DFT results

orthorhombic Y₂MgCo₂ (Immm, orthorhombic) by DFT-r2SCAN -> net magnetic moment μ 0.00 μ_B/atom
cubic TaOs₃ (Pm3̄m, cubic) by DFT-r2SCAN -> net magnetic moment μ 0.00 μ_B/atom
tetragonal Rb₂NiO₂ (I4/mmm, tetragonal) by r2SCANh -> net magnetic moment μ 0.00 μ_B/atom
monoclinic Sc₄SbTe₄ (C2/m, monoclinic) by DFT-r2SCAN -> net magnetic moment μ 0.00 μ_B/atom
tetragonal Nb₅Pd₄P₄ (I4/m, tetragonal) by DFT-PBEsol -> net magnetic moment μ 0.00 μ_B/atom
trigonal Ti₂CF₂ (P3̄m1, trigonal) by DFT-r2SCAN -> net magnetic moment μ 0.00 μ_B/atom
double perovskite Ca₂FeWO₆ by r2SCANh -> net magnetic moment μ 0.00 μ_B/atom
cubic ordered GaAs₀.₇₅P₀.₂₅ (P4̄3m, cubic) by r2SCAN+rVV10 -> net magnetic moment μ 0.00 μ_B/atom
rhombohedral ordered In₀.₅Ga₀.₅O (R3̄m, rhombohedral) by DFT-HSE06 -> net magnetic moment μ 0.00 μ_B/atom
Heusler LiRhGa₂ by DFT-r2SCAN -> net magnetic moment μ 0.00 μ_B/atom
V3Mo2O12 (Pbcn) by DFT-r2SCAN -> net magnetic moment μ 0.18 μ_B/atom
hexagonal Hf₃Se₂ (P6₃/mmc, hexagonal) by DFT-r2SCAN -> net magnetic moment μ 0.00 μ_B/atom